DFT results

Compound; Symmetry; System; Theory; Remark; Result
Ga₁₃C₂; -; thin film exposing the (0001) face, t ≈ 12 Å, outermost Ga atoms replaced with In; revPBE; -; density of states within about 0.2 eV of the Fermi energy 0.295 states/eV per atom
NbNi2Al; Fm-3m; -; GGA-PBEsol; -; "density of states within about 0.2 eV of the Fermi energy 0.628 states/eV per atom; Fermi velocity averaged over the Fermi surface 3.219 10⁵ m/s"
cubic ScB₁₂; -; (001) face, film thickness 7.4 Å; r2SCAN+rVV10; -; density of states within about 0.2 eV of the Fermi energy 0.219 states/eV per atom
HgIn₂; -; thin film exposing the (100) face, t ≈ 9 Å, outermost Hg atoms replaced with Ag; GGA-PBEsol; doubtful; density of states within about 0.2 eV of the Fermi energy 0.447 states/eV per atom
CoAgAl₂; No. 123; (110) face, film thickness 4.0 Å; DFT-LDA; -; density of states within about 0.2 eV of the Fermi energy 0.725 states/eV per atom
FeB-type LaSi; No. 62; (010) face, film thickness 10.0 Å; r²SCAN; -; density of states within about 0.2 eV of the Fermi energy 0.765 states/eV per atom
ThPd₂Si₂; No. 139; (100) face, film thickness 6.3 Å; r²SCAN; -; density of states within about 0.2 eV of the Fermi energy 0.575 states/eV per atom
CaF2-type NiSi₂; -; (110) face, film thickness 9.5 Å; GGA-PBEsol; -; density of states within about 0.2 eV of the Fermi energy 0.321 states/eV per atom
PdTe2; P-3m1; (10-10) surface, 17.7 Å film; GGA-PBE; -; density of states within about 0.2 eV of the Fermi energy 0.441 states/eV per atom
FeTi₂S₂Se₂; No. 12; -; GGA-PBE; -; density of states within about 0.2 eV of the Fermi energy 0.558 states/eV per atom
Ru₂NiAl₃; No. 65; (100) face, film thickness 6.2 Å; GGA-PBE; -; density of states within about 0.2 eV of the Fermi energy 0.735 states/eV per atom
YB4; P4/mbm; (100) surface, 14.0 Å film; r²SCAN; -; density of states within about 0.2 eV of the Fermi energy 0.200 states/eV per atom
YNi₂Ge₂; No. 139; (100) face, film thickness 8.1 Å; GGA-PBE; -; density of states within about 0.2 eV of the Fermi energy 0.712 states/eV per atom
Ta₂WMo₂; No. 12; (100) face, film thickness 6.5 Å; r²SCAN; -; density of states within about 0.2 eV of the Fermi energy 1.107 states/eV per atom
MoMn; No. 65; (010) face, film thickness 12.7 Å; GGA-PBEsol; -; "density of states within about 0.2 eV of the Fermi energy 1.136 states/eV per atom; spin polarization ratio near the Fermi energy 28.34 %; largest local spin magnetic moment μ_spin 2.047 μB"
FeCo2Ni; I-4m2; (100) surface, 5.2 Å film; WC; -; "density of states within about 0.2 eV of the Fermi energy 1.112 states/eV per atom; spin polarization ratio near the Fermi energy -71.96 %; largest local spin magnetic moment μ_spin 2.942 μB"